First-principles data

At the PBEsol on r2SCAN+rVV10 geometries level, a polar o-phase (Pca21) ZrO₂ (011) film with 8 layers of metal ions and vacuum on both sides (polarization along c, fluorine substituted for oxygen 2:1 on both surfaces, 3 O replaced per surface per 38 Å² cell) (remark: not checked against measurements; includes the effect of the field from its faces' net charge) shows a surface excess energy per unit area, averaged over the top and bottom surfaces and referenced to the crystal and free HF and H₂O at 0 K of -0.768 J/m2 and a relative energy (references: monoclinic P21/c bulk, free HF and free H₂O, 0 K) of -174.5 meV per cation.